Calculated properties

Formula  Symmetry  Functional  Critical temperature within the anisotropic Migdal–Eliashberg formalism [K]
ε-Ti₂N  P4₂/mnm  anisotropic Eliashberg theory in PBEsol  0.0